Calculated properties

Compound & Space group & Method & Result & experiment \\
\hline
A-site ordered spinel LiInCr$_{4}$O$_{8}$ & - & r²SCAN & ρ$_{calc}$ 5.10 g/cm³; energy relative to competing phases 3 meV/atom; cohesive energy per atom 5.23 eV per atom & - \\
Cs3W2I9 & R3m & r²SCAN+rVV10 & ρ$_{calc}$ 5.50 g/cm³; cohesive energy per atom 3.11 eV per atom & - \\
cubic Na$_{3}$VO$_{4}$ (sodium orthovanadate) & P$\bar{4}$3n & GGA-PBE & ρ$_{calc}$ 2.64 g/cm³; energy relative to competing phases 59 meV/atom; cohesive energy per atom 4.76 eV per atom & Na3VO4 (cubic): density = 2.722 g/cm³ \\
cubic perovskite CsCaF3 & Pm-3m & r²SCAN & ρ$_{calc}$ 4.15 g/cm³; energy relative to competing phases -11 meV/atom; cohesive energy per atom 4.81 eV per atom & - \\
hexagonal Ba1 In2 P2 & P6$_{3}$/mmc & GGA-PBE & ρ$_{calc}$ 4.98 g/cm³; energy relative to competing phases -20 meV/atom; cohesive energy per atom 3.30 eV per atom; electronic DOS g(E$_{F}$) 0.00 per eV per atom & - \\
orthorhombic lanthanum rhodate & - & GGA-PBE & ρ$_{calc}$ 7.53 g/cm³; energy relative to competing phases -29 meV/atom; cohesive energy per atom 5.98 eV per atom & density = 7.866 g/cm³ (perovskite, from unit-cell volume) \\
monoclinic Co1 In7 Ni14 & C2/m & r²SCAN & ρ$_{calc}$ 8.88 g/cm³; energy relative to competing phases 40 meV/atom; cohesive energy per atom 4.04 eV per atom; electronic DOS g(E$_{F}$) 0.60 per eV per atom & - \\
ZrCl3 & P-62m & r²SCAN+rVV10 & ρ$_{calc}$ 3.11 g/cm³; cohesive energy per atom 4.59 eV per atom & ZrCl3 (hexagonal): density = 3 g/cm³ \\
tetragonal Ca1 Co1 Ge3 & I4mm & r²SCAN & ρ$_{calc}$ 5.91 g/cm³; cohesive energy per atom 4.04 eV per atom; electronic DOS g(E$_{F}$) 0.36 per eV per atom & - \\
tetragonal As2 Ba1 Mg2 & I4/mmm & GGA-PBE & ρ$_{calc}$ 4.27 g/cm³; energy relative to competing phases 34 meV/atom; cohesive energy per atom 3.09 eV per atom & - \\
rhombohedral Ce3 Np1 O8 & R$\bar{3}$m & r²SCAN & ρ$_{calc}$ 8.13 g/cm³; energy relative to competing phases 1 meV/atom; cohesive energy per atom 6.96 eV per atom & - \\
orthorhombic Cr1 Ta1 V1 & Imma & r²SCAN & ρ$_{calc}$ 11.00 g/cm³; energy relative to competing phases -10 meV/atom; cohesive energy per atom 5.47 eV per atom; electronic DOS g(E$_{F}$) 0.44 per eV per atom & - \\
orthorhombic Au1 O1 Tl1 & Fmmm & rev-vdW-DF2 & ρ$_{calc}$ 10.59 g/cm³; energy relative to competing phases 119 meV/atom; electronic DOS g(E$_{F}$) 0.05 per eV per atom & - \\
triclinic Li2 O5 V2 Zr1 & P$\bar{1}$ & r²SCAN & ρ$_{calc}$ 4.94 g/cm³; energy relative to competing phases 42 meV/atom; cohesive energy per atom 5.92 eV per atom & - \\
UB2O6 & C2/c & r²SCAN & ρ$_{calc}$ 5.03 g/cm³; energy relative to competing phases -25 meV/atom; cohesive energy per atom 6.75 eV per atom & density = 5.1 g/cm³ (calculated from X-ray cell, X-ray diffraction) \\
orthorhombic Os1 Re3 Sc1 Si2 & Amm2 & r²SCAN & ρ$_{calc}$ 13.12 g/cm³; cohesive energy per atom 6.72 eV per atom; electronic DOS g(E$_{F}$) 0.468 per eV per atom & - \\
orthorhombic Cs2 P4 Si1 Zn3 & C222 & r²SCAN & ρ$_{calc}$ 4.27 g/cm³; energy relative to competing phases -4 meV/atom; cohesive energy per atom 2.89 eV per atom & - \\
tetragonal Ni3 Ta1 & I4/mmm & r²SCAN & ρ$_{calc}$ 12.32 g/cm³; energy relative to competing phases 29 meV/atom; cohesive energy per atom 5.79 eV per atom; electronic DOS g(E$_{F}$) 0.28 per eV per atom & - \\
SrCaSi2N4 & C2 & r²SCAN & ρ$_{calc}$ 3.96 g/cm³; cohesive energy per atom 5.42 eV per atom & - \\
orthorhombic Al1 Er3 Ni3 Si2 & Amm2 & r²SCAN & ρ$_{calc}$ 8.29 g/cm³; energy relative to competing phases 106 meV/atom; electronic DOS g(E$_{F}$) 0.56 per eV per atom & - \\
tetragonal BaAl$_{2}$O$_{4}$ (barium aluminate) & I$\bar{4}$ & r²SCAN & ρ$_{calc}$ 3.80 g/cm³; cohesive energy per atom 6.21 eV per atom & BaAl2O4 (P63): density = 3.99 g/cm³ \\
monoclinic Cr1 Cu1 O5 P1 & C2/c & r²SCAN & ρ$_{calc}$ 4.48 g/cm³; energy relative to competing phases 11 meV/atom; cohesive energy per atom 5.14 eV per atom & - \\
tetragonal BiFeO$_{3}$ (bismuth ferrite) & P4mm & r²SCAN+U & ρ$_{calc}$ 7.83 g/cm³; energy relative to competing phases 19 meV/atom & BiFeO3 (R3c): density = 8.37 g/cm³ \\
NaNbB4 & Cmmm & GGA-PBE & ρ$_{calc}$ 4.12 g/cm³; energy relative to competing phases 413 meV/atom; cohesive energy per atom 5.49 eV per atom; electronic DOS g(E$_{F}$) 0.32 per eV per atom & - \\